DFT results

Crystal & Symmetry & Theory & Density of states within about 0.2 eV of the Fermi energy [states/eV per atom] & Fermi-surface average of v$_{F}$ [10⁵ m/s] \\
\hline
Heusler GaNi$_{2}$Ti & Fm$\bar{3}$m & DFT-r2SCAN & 0.795 & 2.904 \\